Calculated properties

| Formula | Symmetry | System | Method | Remark | Volume [A^3/atom] |
|---|---|---|---|---|---|
| Co2NiIr2Al5 | P1 | P1 order | PBEsol | - | 12.3 |
| CoPd2Sn4 | C2/m, #12 | +3% isotropic strain within the (001) plane | r2SCAN | - | 20.5 |
| MgMnO3 | Cmcm | - | SevenNet-0 (machine-learned potential) | not the ground state | 14.3 |
| Nb5W4 | I4/mmm | - | r2SCAN | - | 17.0 |